DFT results

Within DFT (PBEsol), rhombohedral zinc nickel oxide ZnNiO$_{2}$ in R3m, no. 160 (spin spiral, turn angle 90°) (remark: doubtful) is found to have an energy relative to the parallel start of 84.79 meV per Ni atom.